Simulation summary

the gas-phase ion-pair formation e⁻ + GeCl4(NMe3) → GeCl3(NMe3)⁺ + Cl⁻ + e⁻ was studied in r2SCAN-D4//ωB97X-D3(BJ) (remark: not checked against measurements), where its thermochemical onset at 0 K equals 5.60 eV. the gas-phase dissociative ionization e⁻ + NiHI → NiH + I⁺ + 2 e⁻ was studied in PBE0-D3(BJ)//ωB97X-D3(BJ) (remark: not checked against measurements; includes a large, rough spin-orbit shift), where its thermochemical onset at 0 K equals 12.70 eV. the gas-phase dissociative ionization e⁻ + SnCp(OH) → Sn(OH) + Cp⁺ + 2 e⁻ was studied in r2SCAN-D4//ωB97X-D3(BJ) (remark: not checked against measurements), where its thermochemical onset at 0 K equals 10.80 eV. Within PBE0-D3(BJ)//ωB97X-D3(BJ), the gas-phase dissociative ionization e⁻ + GaMe2(NC4H8) → GaMe(NC4H8)⁺ + CH3 + 2 e⁻ (ligand: pyrrolidino) (remark: not checked against measurements) is found to have a thermochemical onset at 0 K of 9.13 eV. the gas-phase dissociative ionization e⁻ + Mo(PMe3) → Mo + PMe3⁺ + 2 e⁻ was studied in B2GP-PLYP-D3(BJ)//ωB97X-D3(BJ) (remark: not checked against measurements; a ground state's spin is unsure), where its thermochemical onset at 0 K equals 8.22 eV. Within CCSD(T)//ωB97X-D3(BJ), O⁻ production by DEA to gas-phase HfOCl2 with HfCl2 as the neutral fragment (remark: not checked against measurements; spin-contaminated) is found to have a thermochemical onset at 0 K of 5.85 eV. Within ωB97M-V//ωB97X-D3(BJ), the gas-phase ion-pair formation e⁻ + Zr(tBu)Cl3 → Zr(tBu)Cl2⁺ + Cl⁻ + e⁻ (remark: not checked against measurements) is found to have a thermochemical onset at 0 K of 8.02 eV. the process e⁻ + V(SH)3 → V(SH)2⁻ + SH (DEA, gas phase) was studied in PBE0-D3(BJ)//ωB97X-D3(BJ) (remark: not checked against measurements), where its thermochemical onset at 0 K equals 1.19 eV. Within B2GP-PLYP-D3(BJ)//ωB97X-D3(BJ), dissociative electron attachment to gas-phase PCl2 yielding PCl⁻ + Cl (remark: not checked against measurements) is found to have a thermochemical onset at 0 K of 2.17 eV. the gas-phase dissociative ionization e⁻ + Ni(CO)3(thf) → Ni(CO)3⁺ + THF + 2 e⁻ (thf: tetrahydrofuran) was studied in ωB97M-V//ωB97X-D3(BJ) (remark: not checked against measurements; the double hybrid and the other functionals disagree), where its thermochemical onset at 0 K equals 7.94 eV. Within r2SCAN-D4//ωB97X-D3(BJ), the gas-phase dissociative electron attachment e⁻ + OsO → Os + O⁻ (remark: not checked against measurements; a ground state's spin is unsure; lacks the spin-orbit correction) is found to have a thermochemical onset at 0 K of 4.11 eV. Within r2SCAN-D4//ωB97X-D3(BJ), the gas-phase electron-impact dissociative ionization e + VO(OH)2 → V(OH)2⁺ + O + 2e (remark: not checked against measurements) is found to have a thermochemical onset at 0 K of 14.16 eV. Within r2SCAN-D4//ωB97X-D3(BJ), the gas-phase dissociative ionization e⁻ + TaCl4Br → TaCl3Br⁺ + Cl + 2 e⁻ (remark: not checked against measurements) is found to have a thermochemical onset at 0 K of 10.70 eV. the gas-phase dipolar dissociation e⁻ + Fe(CO)4(PH3) → Fe(CO)3(PH3)⁻ + CO⁺ + e⁻ was studied in ωB97M-V//ωB97X-D3(BJ) (remark: not checked against measurements), where its thermochemical onset at 0 K equals 14.13 eV. Within B2GP-PLYP-D3(BJ)//ωB97X-D3(BJ), the gas-phase dissociative ionization e⁻ + IrH(CO)2 → Ir(CO)2⁺ + H + 2 e⁻ (remark: not checked against measurements; a ground state's spin is unsure) is found to have a thermochemical onset at 0 K of 11.29 eV. Within PBE0-D3(BJ)//ωB97X-D3(BJ), the gas-phase dissociative electron attachment e⁻ + ScMe2(OH) → ScMe2 + OH⁻ (remark: not checked against measurements) is found to have a thermochemical onset at 0 K of 3.75 eV. the gas-phase dissociative electron attachment e⁻ + AsMe2(SMe) → AsMe2 + SMe⁻ was studied in CCSD(T)//ωB97X-D3(BJ) (remark: not checked against measurements), where its thermochemical onset at 0 K equals 0.81 eV. the gas-phase ion-pair formation e⁻ + InMe2(CH2Ph) → InMe2⁺ + CH2Ph⁻ + e⁻ was studied in B2GP-PLYP-D3(BJ)//ωB97X-D3(BJ) (remark: not checked against measurements), where its thermochemical onset at 0 K equals 7.21 eV. Within ωB97M-V//ωB97X-D3(BJ), the gas-phase electron-impact dissociative ionization e + SnCl4 → SnCl3⁺ + Cl + 2e (remark: not checked against measurements) is found to have a thermochemical onset at 0 K of 12.23 eV. dissociative electron attachment to gas-phase WO2(NH2)2 forming NH2⁻ and WO2(NH2) was studied in ωB97M-V//ωB97X-D3(BJ) (remark: not checked against measurements), where its thermochemical onset at 0 K equals 3.63 eV. Within r2SCAN-D4//ωB97X-D3(BJ), the gas-phase dissociative electron attachment e⁻ + Mn(EtCp)2 → Mn(EtCp) + EtCp⁻ (remark: not checked against measurements; a ground state's spin is unsure) is found to have a thermochemical onset at 0 K of 1.39 eV. the gas-phase dissociative ionization e⁻ + SnMe3(CF3) → SnMe2(CF3) + CH3⁺ + 2 e⁻ was studied in PBE0-D3(BJ)//ωB97X-D3(BJ) (remark: not checked against measurements), where its thermochemical onset at 0 K equals 12.90 eV. the gas-phase dissociative ionization e⁻ + nBu → C2H5⁺ + C2H4 + 2 e⁻ (parent molecule: butyl radical) was studied in CCSD(T)//ωB97X-D3(BJ) (remark: not checked against measurements), where its thermochemical onset at 0 K equals 9.00 eV. the gas-phase dissociative electron attachment e⁻ + RhCp(CO)(PH3) → RhCp(CO)⁻ + PH3 was studied in PBE0-D3(BJ)//ωB97X-D3(BJ) (remark: not checked against measurements), where its thermochemical onset at 0 K equals 0.57 eV.